Q: What does hybrid DFT (HSE06) give for a substitutional W impurity at the Mo site (site 2 of 2) in Cu3Mo2O9 in P-1, triclinic (1 out of 4) (remark: doubtful: two programs disagree under PBEsol)?
A: The net spin magnetization integrated over the cell is 6 μB.

Q: What does DFT (LDA) give for Si substituting for Al (next to 2 As and 2 P) in InAl3P2As2 in P-4m2 (1 in 12) (remark: doubtful)?
A: The net spin magnetization integrated over the cell is 0.260 μB and the maximum local spin moment is 0.070 μB.

Q: What does PBEsol+SOC give for Co substituting for Cr in NaCrSe2 in P-3m1 (1 in 9)?
A: The net spin magnetization integrated over the cell is 24 μB, the maximum local spin moment is 2.987 μB and the maximum absolute m_orb over all atomic sites is 0.022 μB.

Q: What does r²SCAN+D3(BJ)-ATM give for a substitutional H impurity at the O site (site 5 of 8) in BaHf2O5 in C2/m, monoclinic (1 out of 30) (remark: doubtful)?
A: The net spin magnetization integrated over the cell is 0.333 μB and the maximum local spin moment is 0.035 μB.

Task: estimate the BEEF-vdW result for a substitutional Sb impurity at the Cu site in CuMoO4-III (1 out of 4) (remark: not the ground state).
Answer: net spin magnetization integrated over the cell 0.001 μB and maximum local spin moment 0.000 μB

Q: What does SOGGA give for Ca substituting for Sc in Sc3IrO6 in R-3 (1 in 12)?
A: The net spin magnetization integrated over the cell is 0.999 μB and the maximum local spin moment is 0.345 μB.

Q: What does r²SCAN+rVV10 give for a substitutional Fe impurity at the vanadium site in LiVSe2 in R3m, rhombohedral (1 out of 7)?
A: The net spin magnetization integrated over the cell is 15 μB and the maximum local spin moment is 3.502 μB.

Task: estimate the DFT (PBEsol) result for a neutral Cu interstitial defect in stillwellite-type LaBSiO5 in P31, trigonal (cell size N_atoms = 24).
Answer: net spin magnetization integrated over the cell 1 μB

Task: estimate the r²SCAN+D3(BJ)-ATM result for a substitutional S impurity at the N site (site 8 of 8) in ordered Sc0.625In0.375N in P4mm, tetragonal (with 3.12% sulfur) (remark: doubtful).
Answer: net spin magnetization integrated over the cell 0.111 μB and maximum local spin moment 0.018 μB

Task: estimate the DFT (r2SCAN) result for a neutral Br vacancy in Fr2PdBr6 in Fm-3m (36-atom cell).
Answer: net spin magnetization integrated over the cell 1 μB and maximum local spin moment 0.454 μB

Q: What does PBEsol+SOC give for Rh substituting for Si in chalcopyrite MgSiP2 in I-42d (1 in 10)?
A: The net spin magnetization integrated over the cell is 0.906 μB, the maximum local spin moment is 0.219 μB and the maximum absolute m_orb over all atomic sites is 0.010 μB.

Task: estimate the MS-PBEl result for Al5B20C2N23 in P1, triclinic (far configuration) (remark: doubtful: the moment doesn't fit the electron count, so bands are partly filled on this k-mesh).
Answer: net spin magnetization integrated over the cell 1.031 μB and maximum local spin moment 0.299 μB

Task: estimate the DFT (PBEsol) result for a substitutional N impurity at the O site in ilmenite CdSnO3 (1 out of 24).
Answer: net spin magnetization integrated over the cell 1 μB and maximum local spin moment 0.620 μB

Task: estimate the DFT (PBEsol) result for a substitutional Ag impurity at the Sn site in SnTi3O7 in P21/m, monoclinic (1 out of 4) (remark: doubtful).
Answer: net spin magnetization integrated over the cell 0.500 μB and maximum local spin moment 0.062 μB

Q: What does PBEsol+D3 give for a substitutional N impurity at the S site (next to 4 Cd) in ordered Cd0.8Zn0.2S in I-4, tetragonal (with 6.67% nitrogen) (remark: doubtful)?
A: The net spin magnetization integrated over the cell is 0.061 μB and the maximum local spin moment is 0.020 μB.

Task: estimate the DFT (PBEsol) result for a neutral O-site vacancy (site 4 of 9) in BaPb2Ti3O9 in Pm, monoclinic (cell size N_atoms = 30) (remark: doubtful: the moment doesn't fit the electron count, so bands are partly filled on this k-mesh).
Answer: net spin magnetization integrated over the cell 0.656 μB and maximum local spin moment 0.103 μB